* amorphous HfO2 with 6.7 OH per nm², reaction OH* + nPrCOOH → C4H7O2* + H2O (nPrCOOH = butanoic acid), 1.19 nm² cell, gas at 10 Pa: transition-state theory on optB88-vdW//r2SCAN+rVV10 (remark: r2SCAN+rVV10 missed its lab check on sticking probabilities; an upper limit; no saddle was found; one patch of a glass that a learned potential made; with estimated vibrations) log10 of the reactive uptake coefficient at 250 °C 0.0
* the gas-phase ion-pair formation e⁻ + BiS → Bi⁺ + S⁻ + e⁻: r2SCAN-D4//ωB97X-D3(BJ) (remark: not checked against measurements; an atom's spin-orbit lowering may be too small) 0 K thermochemical threshold energy 8.73 eV
* amorphous phase of In-Ga-Zn-O with 1:3:6 cation stoichiometry, H atom (of a hydroxyl; nearest O at 0.981 and 1.87 Å; its O has Ga at 1.89 Å (which has 4 O), Zn at 1.99 Å (4 O), Zn at 2.12 Å (5 O)) at interstitial H (charge -1; as a hydroxyl; nearest metals Ga at 2.3 Å, Zn at 2.4 Å, Zn at 2.5 Å, Zn at 2.6 Å and Zn at 2.6 Å): r²SCAN (remark: such values missed their lab check, which had only other elements; a learned potential made the glass; metals trap two of the electrons, and in HSE06 such forms are almost never as stable as charge +1; includes a lasting rearrangement of the glass) C_Q (e²qQ/h) of ²H 0.244 MHz, EFG tensor asymmetry 0.08
* oxidative addition reaction PtCl2(CO) + HI → PtHCl2I(CO) in the gas phase: ωB97M-V//ωB97X-D3(BJ) (remark: this method missed its lab check on activation energies; the saddle lies below the product) H(TS) − H(separated reactants) at 298 K on the singlet (S = 0) surface -34.6 kJ/mol